First-principles data

Cs$_2$NaScH$_6$ in #225 by MS-PBEl => formation enthalpy -0.3 eV atom⁻¹
Ga$_5$N$_4$P in #160 by r2SCAN meta-GGA => DOS near E$_F$ (about ±0.2 eV) 0.043 states/eV per atom